formula  space group  theory  E_surf (RPA) [J/m²]
OsBeSi  I4mm  RPA on RPBE's orbitals, for r2SCAN's lowest face  2.67
ZrTi₂C₃  P3̄m1  RPA on RPBE's orbitals, for r2SCAN+rVV10's lowest face  1.95
MgPtIn  F4̄3m  RPA on RPBE's orbitals, for r2SCAN's lowest face  0.95
NaTaN₂  R3̄m  RPA on RPBE's orbitals, for r2SCAN+rVV10's lowest face  0.99